Q: What does r2SCAN meta-GGA give for an O vacancy holding two H in amorphous In-Ga-Zn oxide (In:Ga:Zn = 2:3:1) (mean over sites, Fermi level at the conduction band minimum, against ½O2 and ½H2) (remark: a learned potential made the glass; not checked against measurements)?
A: The formation energy (charge +2) is 2.72 eV and the formation energy (charge 0) is 4.08 eV.

Task: estimate the HSE06 hybrid DFT result for V_OH defect (one H inside an O vacancy) in a-In-Ga-Zn-O with In:Ga:Zn = 3:1:1 (mean over sites, Fermi level at the conduction band minimum, against ½O2 and ½H2) (remark: a learned potential made the glass; not checked against measurements; some of its traps are shallow in r2SCAN, and may ionise in a larger cell).
Answer: formation energy (charge -1) 4.75 eV